First-principles data

| Crystal | Method | Remark | Standard deviation across samples of the Arrhenius activation energy of defect diffusion, charge state +2, 100 to 400 °C [eV] |
|---|---|---|---|
| O-vacancy defect in an a-In-Ga-O film composition of In:Ga = 2:1 (atomic) | HISS + transition-state theory with r2SCAN prefactors | a learned potential made the glass; not checked against measurements | 0.27 |